* shorted metal-ferroelectric-metal structure of Pca2_1 Hf$_{0.5}$Zr$_{0.5}$O$_2$(001) with Mo(110) as top and bottom electrodes, 8 cation planes thick, ordered alloy, bcc Mo strained to fit the film, abrupt single-domain model, polarization counted from cubic fluorite, with 1/6 O removed for each outermost cation at its top interface, at the top electrode: TASK on r2SCAN+rVV10 geometries (remark: the same calculation in r2SCAN+rVV10 missed its lab check; includes any change in the interface's bonding) Φ$_n$(P away from electrode) − Φ$_n$(P toward electrode) 0.18 eV
* shorted metal-ferroelectric-metal structure of Pca2_1 Hf$_{0.5}$Zr$_{0.5}$O$_2$(001) with W(110) as top and bottom electrodes, 8 cation planes thick, ordered alloy, bcc W strained to fit the film, single domain, polarization counted from cubic fluorite, with Si in place of all the outermost cations at its top interface, at the bottom electrode: r2SCAN+rVV10 (remark: this method missed its lab check; an interface reacted; includes any change in the interface's bonding) Φ$_n$(P away from electrode) − Φ$_n$(P toward electrode) -0.50 eV, thick-film-scaled ΔΦ$_B$ for electrons (P away from electrode − P toward electrode) -0.50 eV, λ$_{eff}$ of the electrode/film interface -0.040 Å